PBEsol gives diffusion of Te along the Σ11 (113)[1-10] symmetric tilt GB in fcc Rh (remark: the same calculation in r2SCAN missed its lab check) a ΔE_seg (reference: most stable solute site in bulk Rh, negative = segregation favored) of -0.50 eV.

PBEsol gives Pd diffusion along the coincidence interface of Rh(111) with O-terminated α-quartz SiO2(0001) (commensurate 13:4 interface supercell, rotated 13.9°, SiO2 strained -1.5%/-1.5%) (remark: the same calculation in r2SCAN missed its lab check; an idealized interface) a ΔE_seg (reference: most stable solute site in bulk Rh, negative = segregation favored) of -0.50 eV.